{"formula": "trinickel aluminide", "sg": "No. 221", "case": "Al lattice sites left vacant at random, 48% of Al sites or 12.0 defects per 100 total sites, initial magnetic moments parallel, no phonons, isotropic average", "xc": "PBEsol + Kubo-Greenwood", "remark": "any ferromagnetism of this host is weak, and may not be real; the lattice partly rebuilt itself on relaxing; a cell changed shape, which a film might not allow", "spin-up residual resistivity (spin parallel to the initial moments) [μΩ-cm]": 75, "ρ0↓ (↓ = spin antiparallel to the starting moments) [μΩ-cm]": 130}
{"formula": "α-cristobalite SiO2(101) with 4.9 single silanols per nm²", "case": "band of the antisymmetric Si-O stretch of O bonded to two Si (one mode per cell) at the reacting site before the step O-SiMe3* + ZnEt2 → O-ZnEt* + SiMe3Et (earlier: SiMe3(NMe2) binds at O-H and loses NMe2 as HNMe2), 1.6 nm² cell", "xc": "r2SCAN+rVV10", "remark": "not checked against measurements", "IR band intensity per simulation cell (electric field along the surface normal) [km/mol]": 320}
{"formula": "m-hafnium oxide", "case": "pair made of tungsten substituting for hafnium and zirconium substituting for hafnium, charge +2, atom: W with 7 O at 1.87 to 2.19 Å, part of the defect", "xc": "r²SCAN", "net Bader charge on W in the ground state [e]": 3.05}
{"formula": "initially bare Cu(100), then modified (added Cl: 1.0 per nm²)", "case": "recoil ejection of CuCl from the surface, kick along the outward normal to the group CuCl as a whole with ligands that it shared with its neighbours, which has 8 Cu-Cu and 3 Cl-Cu bonds to the surface and whose Cu lies 1.67 Å below the highest atom, 1.01 nm² cell at 0 K", "xc": "PBEsol on r2SCAN geometries", "remark": "the same calculation in r2SCAN missed its lab check on differences between elements' cohesive energies", "energy to remove a neutral CuCl fragment to infinity without any relaxation [eV]": 5.32}
{"formula": "amorphous indium gallium zinc oxide with an atomic ratio of In:Ga:Zn = 2:1:2", "case": "O atom (bonded to 2 In, 1 Ga and 1 Zn; to 1 In, 1 Ga and 1 Zn without the defect; 2.54 Å from the defect) at interstitial H (charge -1; as H on metal; nearest metals Zn at 1.7 Å, Zn at 1.8 Å, In at 3.0 Å, Ga at 3.0 Å and In at 3.2 Å)", "xc": "LAK on r2SCAN geometries", "remark": "such values missed their lab check; a learned potential made the glass; usually not the lowest form at this charge", "¹⁷O QCC (C_Q) [MHz]": -3.30}
{"formula": "amorphous Ga-Zn oxide (Ga:Zn = 5:1)", "case": "O atom (bonded to 3 Ga at 1.83 to 1.95 Å) (the highest in coupling of 3 such), defect-free, quenched sample 4", "xc": "r2SCAN with semicore states", "remark": "such values missed their lab check; a learned potential made the glass", "¹⁷O QCC (C_Q) [MHz]": 5.43}
{"formula": "niobium nitride", "sg": "No. 187", "case": "zinc hopping between interstitial positions", "xc": "r²SCAN", "zinc Bader net charge in the minimum-energy state [e]": 0.16, "Zn magnetic moment in the lowest-energy configuration [Bohr magnetons]": 0, "relaxation volume in the lowest-energy state [Å3]": 15.8, "shortest Zn-N distance in the lowest-energy state [Å]": 1.87, "shortest Zn-Nb distance in the lowest-energy state [Å]": 2.38}
{"formula": "amorphous Al2O3 with a surface fluorine density of 7.2 nm⁻²", "case": "surface F atom (bonded to 2 Al; 0.1 Å above the adsorbate-free surface's top heavy atom) beside reacted CF2 (split into CF (on Al and O) and F (on Al)), adsorbed at a surface density of 0.90 × 10¹⁴ per cm²", "xc": "PBEsol ΔSCF on r2SCAN+rVV10 geometries", "remark": "its lab check passed, but had no case like this; one small patch, and a learned potential made the glass; the surface is metastable, as it has a lower form; other products may be lower", "EB(F 1s) (adsorbate-free surface E_vac = 0, calibrated to one experimental line) [eV]": 692.89}
{"formula": "ZnInGaO4", "sg": "R3m", "case": "Au on Ga's site, ordered model, neutral, 1e20 defects/cm³, 300 K, relaxation-time approximation", "xc": "r2SCAN + T-matrix and Boltzmann transport", "remark": "this method missed its lab check; the real, disordered material conducts heat much less well", "phonon MFP at 50% thermal conductivity accumulation [nm]": 210}
{"formula": "bare Al(111)", "case": "Si atom (in SiH3; bonded to 3 H, and to Al of the surface) of the adsorbed product of the step SiH3(NiPr2) → SiH3* + NiPr2*, coverage 0.91 per nm²", "xc": "r2SCAN ΔSCF on r2SCAN+rVV10 geometries", "remark": "its lab check passed, but had no case like this; the product may have lower forms", "Si 2p3/2 binding energy (referenced to the Fermi level, calibrated to one measured line) [eV]": 99.37}
{"formula": "free-standing α-Al2O3(0001) slab (corundum, R-3c) with 7 cation layers", "case": "1 Sc on Al sites per 78 Å² surface cell, in the second cation layer, 2×2 supercell, bare, hkl referred to 4.8 × 4.8 × 13.0 Å", "xc": "PBEsol on r2SCAN+rVV10 geometries", "remark": "not checked against measurements", "solution energy (taking up bixbyite Sc2O3 and giving off corundum) [eV per Sc]": 0.964, "Δ(E_vac,near − E_vac,far) on doping (faces near to and far from the dopants) [eV]": -0.10}
{"formula": "rock-salt magnesium oxide", "case": "pair made of gallium substituting for magnesium and scandium substituting for magnesium, ground-state structure at each charge state q", "xc": "DD-r2SCAN", "remark": "not checked against measurements", "relaxation volume of the defect with charge 0 [Å3]": 14.5, "(dE_f/dε_∥)_min over orientations, (001) biaxial strain, tension positive, q = 0 [meV/%]": -233, "upper bound over defect orientations of the formation energy change per unit tensile biaxial strain in the (001) plane, defect charge 0 [meV/%]": -228, "strain derivative of the defect formation energy for uniaxial stress along [110] (tensile strain positive), charge state 0, minimum over defect orientations [meV/%]": -169, "rate of change of the formation energy with uniaxial-stress tensile strain along [110], q = 0, highest value over orientations [meV/%]": -49}